Simulation summary

HSE06 hybrid DFT run on V_O + S near the interface of a-Al₂O₃ on a-InGaZnO₄, depth in a-InGaZnO₄ = 1.5 Å, relative to interface 1 (remark: one site in one model; shallow levels aren't counted) finished: thermodynamically stable charge state with EF at the valence band maximum of amorphous InGaZnO₄ = 2 e, charge state of lowest formation energy at the conduction band minimum of amorphous InGaZnO₄ = 0.00 e
LDA on r²SCAN+rVV10 geometries run on free-standing (001) slab of monoclinic (P21/c) ZrO₂ with 6 cation layers, p(2×1) cell, clean slab (remark: not checked against measurements) finished: γ_surf (mean of both faces) = 1.78 J/m², ΔE vs. bulk monoclinic (P21/c) = 496.3 meV per cation, magnitude of the vacuum potential step across the slab = 0.00 eV
PBE0-D3(BJ)//ωB97X-D3(BJ) run on the gas-phase reaction MoF6 + Si(NH2)(OSiH3)3 → Mo(NH2)F5 + SiF(OSiH3)3, second reactant: a molecular model of an amino group on oxide; surface modeled: silicon oxynitride (remark: not checked against measurements) finished: ΔH of reaction at 298 K = -55.2 kJ/mol
rev-vdW-DF2//r²SCAN+rVV10 run on LaF₃ surface with (0001) orientation, ligand transfer F* + Si(CH3)4 → CH3* + SiF(CH3)3, which hands CH3 to a top La atom (originally bonded to 9 F), in-plane supercell area: 1.33 nm2 (remark: r2SCAN+rVV10 missed its lab check on barriers; includes a rearrangement after desorption) finished: overall activation energy with desorption included, taken as the largest climb from any state to a later one = 2.13 eV
HSE06 on r²SCAN+rVV10 geometries run on zincblende Al₀.₈₃Sc₀.₁₇N with 12.5% In cation substitution, unstressed, disorder represented by a single Al₃₄Sc₈In₆N₄₈ quasirandom cell (remark: not checked against measurements) finished: ΔEv relative to wurtzite (anion alignment) = -0.11 eV, ΔCBM vs. wurtzite, anion alignment = -0.25 eV
RPBE on PBEsol geometries run on metallic rhodium [Fm3̄m], substitutional In on the Rh site at the 1/2⟨110⟩ 60° dislocation, b = 1/2⟨110⟩, ξ ∥ ⟨110⟩, (111) glide plane, defect repeated periodically every 8.0 Å along the line (remark: the same calculation in r2SCAN missed its lab check in other metals) finished: Eb to the dislocation, positive if attractive = 0.64 eV
HSE06 hybrid DFT run on Ti,C-codoped wurtzite Al₀.₆₇Sc₀.₃₃N with 2.08% of the cation sites occupied by Ti and 2.08% of the anion sites by C, unstressed, disorder represented by a single Al₃₁Sc₁₆TiCN₄₇ quasirandom cell finished: static relative permittivity εr normal to c at constant strain = 9.46, static dielectric constant parallel to c at constant strain, ε∥^S = 13.31
r²SCAN + Boltzmann transport with a constant relaxation time run on D022 vanadium trialuminide, r²SCAN geometry (remark: this method missed its lab check on Hall coefficients for a constant mean free path; the mean Hall coefficient's sign depends on the scattering that is assumed) finished: ordinary low-field Hall coefficient RH for B ∥ a at 295 K (negative for electrons) = -110 ×10⁻¹⁰ m³/C, ordinary weak-field Hall coefficient at 295 K with the field along the c axis (negative for electron-like carriers) = -42.9 ×10⁻¹⁰ m³/C, direction-averaged initial slope dρ_H/dB of the ordinary Hall resistivity at 295 K (negative if electron-like) = -88.0 ×10⁻¹⁰ m³/C
RPBE//rev-vdW-DF2 run on c-CH₂CH₂CH₂CH₂CH₂ on NiAl(110) with mixed Al/Ni termination (remark: the same calculation in rev-vdW-DF2 missed its lab check) finished: chemisorption or physisorption energy (negative if bound) = 0.24 eV, formation energy relative to CH₄(g) and H₂(g) = 4.34 eV
ωB97M-V//ωB97X-D3(BJ) run on the gas-phase dissociative electron attachment e⁻ + ZnEt(OEt) → ZnEt + OEt⁻ (remark: not checked against measurements) finished: thermodynamic threshold energy at 0 K = 2.08 eV
r2SCAN meta-GGA run on interstitial H2O (molecular or as 2 OH) in a-In-Ga-Zn-O with In:Ga:Zn = 3:1:1, charge 0, as two hydroxyls, with O bonded to Ga at 1.89 Å, In at 2.23 Å, and O bonded to Ga at 1.97 Å, In at 2.23 Å (remark: a learned potential made the glass) finished: harmonic wavenumber of the highest localised defect vibration (host immobilised) = 3564 1/cm, average net Bader charge on that O = -1.29 e
r²SCAN + Boltzmann transport with a constant mean free path run on Zr₅Pd₉P₇ [Amm2], relaxed using the r2SCAN functional, a the shortest axis and b the longest (remark: this method missed its lab check) finished: apparent carrier concentration from the magnitude of the mean Hall coefficient at 295 K = 0.444 ×10²² cm⁻³, Hall mobility at 295 K normalized to a 1 nm mean free path = 2.58 cm² V⁻¹ s⁻¹